DFT results

1. orthorhombic Ba2Sr2HfTiS8 (Amm2, No. 38): PBEsol heat of formation -1.88 eV per atom